Calculated properties

According to DFT-PBEsol, CaY5P4 (P-3m1) has a net spin moment of 0.00 Bohr magnetons per atom.

According to DFT (r2SCAN), Al₄Co₂Li (P4/mmm, No. 123) has a net spin moment of 0.00 Bohr magnetons per atom.

According to DFT (r2SCAN), RhThSb (R3m, No. 160) has a net spin moment of 0.00 Bohr magnetons per atom.

According to HSE06+D3, Mg₂CaAs₂ (P3̄m1, No. 164) has a net spin moment of 0.00 Bohr magnetons per atom.

According to DFT-PBE, AlZn₂PS₂ (R3m, No. 160) has a net spin moment of 0.00 Bohr magnetons per atom.

At the r2SCAN+rVV10 level, CsHICl (Pbcm, No. 57) shows a net spin moment of 0.00 Bohr magnetons per atom.

According to DFT (r2SCAN), WC-type tantalum(III) nitride has a net spin moment of 0.00 Bohr magnetons per atom.

At the r2SCAN+rVV10 level, Th3B2C3 (P2/m) shows a net spin moment of 0.00 Bohr magnetons per atom.

At the DFT (r2SCAN) level, CuCs₂P (Cmcm, No. 63) shows a net spin moment of 0.00 Bohr magnetons per atom.

According to r2SCAN+rVV10, KI₃Cl₂ (P2/c, No. 13) has a net spin moment of 0.00 Bohr magnetons per atom.

According to DFT (r2SCAN), Nb₂O (P3̄1m, No. 162) has a net spin moment of 0.00 Bohr magnetons per atom.

At the DFT (r2SCAN) level, MoP₃ (P2₁/m, No. 11) shows a net spin moment of 0.00 Bohr magnetons per atom.

According to DFT (r2SCAN), Zn₄Ag₂NiYb₂ (Cm, No. 8) has a net spin moment of 0.00 Bohr magnetons per atom.

At the r2SCAN+rVV10 level, HgLiSI (Pna2₁, No. 33) shows a net spin moment of 0.00 Bohr magnetons per atom.

At the r2SCAN+rVV10 level, Bi₂Pb₂Ba (R3̄m, No. 166) shows a net spin moment of 0.00 Bohr magnetons per atom.

According to DFT (r2SCAN), Al₂₀Cr₂Ca (Fd3̄m, No. 227) (remark: the magnetic order is undecided) has a net spin moment of 0.14 Bohr magnetons per atom.

At the DFT (r2SCAN) level, V₂SrH₆ (P6/mmm, No. 191) shows a net spin moment of 0.00 Bohr magnetons per atom.

According to DFT (r2SCAN), Ru₂NbTb (Fm3̄m, No. 225) (remark: 4f moments left out) has a net spin moment of 0.00 Bohr magnetons per atom.

According to DFT (r2SCAN), Li2SrGeO4 (Pmn21) has a net spin moment of 0.00 Bohr magnetons per atom.

According to r2SCAN+rVV10, Rb2AsCl5 (I4mm) has a net spin moment of 0.00 Bohr magnetons per atom.

At the DFT (r2SCAN) level, Pt₅Zr₂Sc₂Li₂ (I4/mmm, No. 139) shows a net spin moment of 0.00 Bohr magnetons per atom.

According to r2SCAN+rVV10, ThInTe (P4/nmm, No. 129) has a net spin moment of 0.00 Bohr magnetons per atom.

According to DFT (r2SCAN), Bi₂BaNa₄ (R3̄m, No. 166) has a net spin moment of 0.00 Bohr magnetons per atom.

According to HSE06+D3, Hg3ZrS2Cl6 (P21/c) has a net spin moment of 0.00 Bohr magnetons per atom.

According to r2SCAN+rVV10, ScCsSe₂ (R3̄m, No. 166) has a net spin moment of 0.00 Bohr magnetons per atom.

At the r2SCAN+rVV10 level, BiBrF2 (P-3m1) shows a net spin moment of 0.00 Bohr magnetons per atom.

At the DFT (r2SCAN) level, GaLa₃ (P6₃/mmc, No. 194) shows a net spin moment of 0.00 Bohr magnetons per atom.

According to DFT (r2SCAN), Sc₂La₂SrO₇ (I4/mmm, No. 139) has a net spin moment of 0.00 Bohr magnetons per atom.

According to r2SCAN+D4, CdGeCl₄ (P3m1, No. 156) has a net spin moment of 0.00 Bohr magnetons per atom.

According to DFT (r2SCAN), CuTi₂H₃ (I4/mmm, No. 139) (remark: the magnetic order is undecided) has a net spin moment of 0.00 Bohr magnetons per atom.

According to DFT (r2SCAN), Li₃NaH₄ (P4/mmm, No. 123) has a net spin moment of 0.00 Bohr magnetons per atom.

At the DFT (r2SCAN) level, AlAgMgSb₂ (P4̄m2, No. 115) shows a net spin moment of 0.00 Bohr magnetons per atom.